First-principles data

LDA on r2SCAN+rVV10 geometries predicts that a free-standing (110) slab of tetragonal (P42/nmc) Hf0.5Zr0.5O2 with 6 cation layers (indexed with a = 3.6 Å, b = 3.6 Å, c = 5.2 Å, alternating Hf/Zr layers, coverage of 1 HF per 26 Å² surface cell on each side) (remark: not checked against measurements; the bare film is only metastable; it may have no barrier to the lower form; only metastable) has a binding energy per adsorbed HF relative to the pristine film (negative for favorable binding) of -2.726 eV.